DFT results

We ran PBEsol on BAlP2 in R3m and found that its electron effective mass m* is 0.32 m_0. We ran PBEsol on Al2PAs in P-4m2 (-1% (001) biaxial strain) and found that its electron effective mass m* is 0.29 m_0. We ran r2SCAN on ScInN2 in P4/mmm and found that its electron effective mass m* is 0.13 m_0. When MgZnSe2 in P3m1 (-1.5% (0001) biaxial strain) is calculated with PBE, the electron effective mass m* is 0.14 m_0. When Pb2SnSSe2 in I4mm is calculated with r2SCAN, the electron effective mass m* is 0.32 m_0. We ran LAK on barium copper sulfur fluoride (BaCuSF) in P4/nmm and found that its electron effective mass m* is 0.51 m_0. We ran GFN1-xTB (tight binding) on zinc-blende BP in F-43m (+0.8% uniaxial strain along [001]) and found that its electron effective mass m* is 0.52 m_0. In experiments on unstrained BP (zincblende, F-43m), the electron mass is 0.67 m_e (300 K). When GaAlN2 in P3m1 (-1% (11-20) biaxial strain) is calculated with r2SCAN, the electron effective mass m* is 0.25 m_0. We ran PBEsol on beta-cristobalite SiO2 in I-42d (+1% uniaxial strain along [001]) and found that its electron effective mass m* is 0.55 m_0. Experiment gives SiO2 (amorphous) an electron mass of 0.5 m_e (film, tunnelling effective mass, thermally grown thin oxide, Fowler-Nordheim tunnelling). When wurtzite MgSe in P63mc (-2% biaxial strain in the (0001) plane) is calculated with GLLB-SC, the electron effective mass m* is 0.24 m_0. When KLiTe in P4/nmm (at p = 4 GPa) is calculated with PBEsol (remark: doubtful), the electron effective mass m* is 0.44 m_0. We ran LDA on half-Heusler niobium iron antimonide and found that its electron effective mass m* is 0.30 m_0. When zincblende cadmium telluride in F-43m (-1.5% (110) biaxial strain) is calculated with PBEsol+D3, the electron effective mass m* is 0.05 m_0. In experiments on unstrained CdTe (zincblende, F-43m), the electron mass is 0.096 m_e (298 K). We ran LDA on cubic rubidium sulphide (at p = 6 GPa) and found that its electron effective mass m* is 0.32 m_0. We ran PBEsol on InAl2P2As in P3m1 and found that its electron effective mass m* is 0.34 m_0. We ran WC on delafossite copper(I) aluminate in R-3m and found that its electron effective mass m* is 0.65 m_0. When perovskite potassium trifluorozincate is calculated with LDA, the electron effective mass m* is 0.44 m_0. When potassium tetrafluoropalladate(II) (K2PdF4) in P4/mmm is calculated with rev-vdW-DF2 (remark: doubtful), the electron effective mass m* is 2.39 m_0. When ilmenite magnesium metatitanate is calculated with PBEsol (remark: doubtful), the electron effective mass m* is 3.35 m_0. When 3C-gallium(III) phosphide (at p = 0.5 GPa) is calculated with PBE, the electron effective mass m* is 0.32 m_0. When GaP (F-43m) is measured, the electron mass is 0.25 m_e (n-type, cyclotron mass, B along [100], pulsed-field cyclotron resonance). We ran rSCAN on corundum-type indium sulphide and found that its electron effective mass m* is 0.11 m_0. We ran WC on cubic boron nitride (+1.2% [110] uniaxial strain) and found that its electron effective mass m* is 0.38 m_0. We ran MS2 on Mg2ZnO3 in I4/mmm (+1.5% (001) biaxial strain) and found that its electron effective mass m* is 0.29 m_0. We ran PBEsol on magnesium orthotitanate (Mg2TiO4) in Fd-3m (lattice fixed to that of Mg2SiO4) and found that its electron effective mass m* is 2.00 m_0.